Simulation summary

SnSiO4 [C2] | RPBE+D3 | volume 17.8 Å3/atom
Ga5N2P2As [R3m] | PET-OMAD-S (machine-learned potential) | volume 16.8 Å3/atom
ScGaAl2N4 [Cm, monoclinic] | MACE-MPA-0 (machine-learned potential) | volume 11.8 Å3/atom
WMo3Te5Se3 [Pm] | r2SCAN+rVV10 | volume 24.1 Å3/atom
InAlO3 [Imma] | SevenNet-l3i5+D3(BJ) (machine-learned potential) | volume 10.1 Å3/atom
WMo2S6 [Cm, monoclinic] | PBE+D3(BJ) | volume 17.2 Å3/atom
Ru2Rh4CoPtAl8 [I4mm, tetragonal] | DFT (PBEsol) | volume 13.1 Å3/atom
PdNiGe [P4/nmm, tetragonal] | PET-OMat-S (machine-learned potential) | volume 13.8 Å3/atom
In2GaSb2Bi [Imm2, orthorhombic] | DFT (PBEsol) | volume 33.4 Å3/atom
HfZr3Ga2 [Fmm2, orthorhombic] | PET-OMAD-S (machine-learned potential) | volume 19.6 Å3/atom
SnGeSeTe [R3m, rhombohedral] | MACE-MPA-0 (machine-learned potential) | volume 28.6 Å3/atom
Mg4GaBi [R-3m] | DFT (PBEsol) | volume 24.7 Å3/atom